Ba2O4V (P21/c) by r2SCAN -> maximum local spin moment 0.725 μB
Sn6GeSi5 (P3m1), neutral Sn vacancy (site 3 of 6), 36-atom cell by rMS-RPBEl -> maximum local spin moment 0.000 μB
RbRuF6 (R-3m) by r2SCAN -> maximum local spin moment 1.839 μB
Cs2NiCl5 (I4mm) by Hartree-Fock -> maximum local spin moment 1.743 μB
FeLa2LiO6 (R-3) by PBEsol+U (remark: not the ground state) -> maximum local spin moment 2.844 μB
Fe2GeHf(110) surface (Fm-3m), 8.4 Å slab by r2SCAN (remark: doubtful) -> maximum local spin moment 2.604 μB
Ag2MnF6 (C2/m) by r2SCAN -> maximum local spin moment 2.882 μB
Br12La3Pu (P-6) by BEEF-vdW -> maximum local spin moment 5.046 μB
Cu2MnNi2Pd4 (Imm2) by PBEsol -> maximum local spin moment 3.470 μB, ΔH_mix relative to MnPd4Cu4 (I4/mmm) and MnPd4Ni4 (I4/mmm) 10.59 meV/atom
H3NaO2 (Pbca), neutral H monovacancy (site 3 of 3), supercell of 48 atoms by rVV10 (remark: doubtful: differences from other cells or methods may come from unequal k-meshes, smearings or other settings) -> maximum local spin moment 0.244 μB
TiAl2Cl8 (C2/c) by r2SCAN+D3(BJ)-ATM -> maximum local spin moment 1.641 μB
ScCo (Pm-3m), (110) surface, 8.7 Å film by r2SCAN -> maximum local spin moment 1.409 μB
CaF6Mn(010) surface (C2/m), 8.6 Å slab by LDA -> maximum local spin moment 2.778 μB
Fe2MgO8P2 (P1) by LDA+U -> maximum local spin moment 3.582 μB
FeNb2O6 (ferrous niobate) (C2/m), (010) slab, 5.6 Å slab by PBEsol -> maximum local spin moment 3.394 μB
ZnMoO4 (P2/c), Re substituting for Zn, 1 in 4 by AM05 (remark: doubtful: differences from other cells or methods may come from unequal k-meshes, smearings or other settings) -> maximum local spin moment 0.842 μB